{"compound": "Hf3NbCN2 (100) surface", "space_group": "Imm2", "system": "film 11.1 angstroms in thickness", "method": "r2SCAN meta-GGA", "surface energy [J/m2]": 1.70}
{"compound": "Y2RuFe3", "space_group": "P63/mmc", "method": "r2SCAN meta-GGA", "remark": "doubtful", "elastic constant C44 [GPa]": 36.08, "Poisson's ratio (Hill average)": 0.332, "longitudinal speed of sound in a polycrystal [km/s]": 4.790, "transverse speed of sound in a polycrystal [km/s]": 2.401, "elastic Debye temperature [K]": 311.1}
{"compound": "Cu2InAlS4", "space_group": "I-42m", "method": "PET-MAD-S 1.6 (machine-learned potential)", "bulk modulus [GPa]": 76}
{"compound": "tetragonal SrTiO3", "system": "substitutional Pb impurity at the Ti site (Pb_Ti), substitution level 1/8", "method": "HSE06 hybrid DFT", "substitution energy [eV]": 8.69}
{"compound": "LaAsP (010) surface", "space_group": "P2_1/c", "system": "film 13.4 angstroms in thickness", "method": "HSEsol+SOC", "remark": "doubtful", "work function [eV]": 3.48}
{"compound": "Y2Fe3Al", "space_group": "R-3m", "system": "Zr substituting for Y, 1 in 8", "method": "DFT (PBEsol)", "lattice constant a [Å]": 5.104, "lattice constant c [Å]": 12.56, "mean distance from the doped site to its 16 nearest neighbours [Å]": 2.995, "change in volume per atom [%]": -1.413}
{"compound": "AgSnF6", "space_group": "P-1", "method": "HISS", "density of states within about 0.4 eV of the Fermi level [states/eV per atom]": 0.328}
{"compound": "CdMg2S3", "space_group": "Cm", "method": "PET-OMAD-S (machine-learned potential)", "volume [Å³/atom]": 23.3}
{"compound": "Hf3Ta4NbC8", "space_group": "P2/m", "system": "neutral C vacancy (next to 3 Hf and 3 Ta), 32-atom cell, from the pure elements", "method": "SevenNet-l3i5 (machine-learned potential)", "defect formation energy [eV]": 1.41}
{"compound": "Ba2AuP", "space_group": "Fm-3m", "system": "(110) surface, 8.3 Å film", "method": "r2SCAN meta-GGA", "calculated smallest direct gap [eV]": 0.589}
{"compound": "Ba4Zn2In", "space_group": "R-3m", "system": "(10-11) surface, 4.9 Å film", "method": "r2SCAN meta-GGA", "mean distance to the nearest neighbour [Å]": 3.294, "distance between the film's outermost nuclei [Å]": 4.058, "shortest distance between two atoms [Å]": 3.247}
{"compound": "Sr3V2O8", "space_group": "R-3m", "system": "Rh substituting for Sr (10-fold site), 1 in 6", "method": "r2SCAN meta-GGA", "substitution energy [eV]": 8.65}